Simulation summary

Co2Ni2Cu, (10-10) film, about 8 Å thick (on the ordered crystal's own axes) | HSE12s | net spin moment 1.31 μ_B/atom
CrRu5Si4 [P4/mmm] | MS0 (remark: not the ground state) | net spin moment 0.25 μ_B/atom
CaFe2SiP, (100)-oriented film, ca. 8 Å thick, outermost calcium exchanged for strontium | DFT-r2SCAN | net spin moment 0.92 μ_B/atom
SrPuO4 [R-3m, no. 166] | MS-B86bl | net spin moment 0.33 μ_B/atom
O3-NaCoO2 [R-3m], (11-20) surface, 7.2 Å film | DFT-PBEsol | net spin moment 0.40 μ_B/atom
MgLa2MnO6 [R-3, no. 148], (11-20) facet, 8.2 Å thick | DFT-r2SCAN | net spin moment 0.30 μ_B/atom
K2FeRuO6 [R3m] | DFT (LDA) | net spin moment 0.12 μ_B/atom
Mn3Pd7 [C2/m, no. 12], (100) facet, 20.3 Å thick | DFT-HSE06 (remark: not the ground state) | net spin moment 1.47 μ_B/atom
Li2RuBr6 [P-31m, no. 162] | HSE06+D3(BJ) | net spin moment 0.22 μ_B/atom
SrMn2F6 [P-31m] | r2SCAN+rVV10 | net spin moment 1.11 μ_B/atom
ScFeGe [I4/mmm], (100) surface, 7.8 Å film | DFT-PBEsol | net spin moment 0.26 μ_B/atom
TiNb2Co4Ag [C2/m, no. 12] | DFT-PBEsol | net spin moment 0.29 μ_B/atom
Gd2CoAl4Ge2 [I4/mmm, no. 139] | DFT-HSE06 | net spin moment 1.57 μ_B/atom
V5Mn6Ge [Cmmm, no. 65], (010) facet, 18.1 Å thick | DFT-r2SCAN (remark: doubtful) | net spin moment 0.50 μ_B/atom
SmOF [R-3m, no. 166] | r2SCAN+SOC | net spin moment 1.66 μ_B/atom
D019 Co3Pt, (0001) facet, 6.1 Å thick | TASK | net spin moment 1.56 μ_B/atom
NiRhF6 [P312, no. 149], (11-20) facet, 9.5 Å thick | HISS | net spin moment 0.38 μ_B/atom
CrPO5 [P4/n, no. 85] | DFT-HSE06 | net spin moment 0.14 μ_B/atom
Mn2GeI6 [P-31m] | HSEsol (remark: not the ground state) | net spin moment 1.11 μ_B/atom
Mg2Sc3Ni2 [Cmmm], (110) surface, 3.6 Å film | DFT-r2SCAN | net spin moment 0.26 μ_B/atom
CaCoO [P42/mmc] | HISS | net spin moment 0.35 μ_B/atom
ordered TiTa1.5Nb0.5Mn3 [I4mm, no. 107] | DFT-PBEsol (remark: doubtful) | net spin moment 0.05 μ_B/atom
MoInO4 [P21/c, no. 14] | DFT-r2SCAN | net spin moment 0.16 μ_B/atom
RuCo5Cu2 [Immm, no. 71] | DFT-PBEsol | net spin moment 0.95 μ_B/atom